At the vdW-DF2 level, a neutral phosphorus-site vacancy in La3P2 (space group R-3m, No. 166) (35-atom supercell) shows an electronic density of states near the Fermi level (within about 0.4 eV) of 1.145 states/eV per atom.
According to r2SCAN meta-GGA, the Ca3Pd2In3Ge (10-10) surface (space group P-62m, No. 189) (6.6 Å thick layer) has a vacuum work function of 2.95 eV.